When monoclinic Cu1 F6 H2 Hg1 (#14) is calculated with DFT (r2SCAN), the calculated E_g is 1.55 eV.